## rhodium thermal ALD on the Rh(111) surface by alternating Rh(acac)(CO)₂ and Si₂H₆ pulses, doses: 10 Pa for 2 s then 100 Pa for 10 s, with 5 s purges, acac: acetylacetonate
a mean-field microkinetic model on optB88-vdW//rev-vdW-DF2 (worse than guessing on published processes) results
remark: this model missed its lab check; the model has no sink for the precursor's carbon, so any that stays limits growth; saturation is unsure, as dense layers rebuild the surface; no growth of Rh, with solid Si favoured; that may be false, as this functional puts deposition too far uphill; not yet steady
net Rh growth per cycle (100 °C): 0.014 atoms/nm²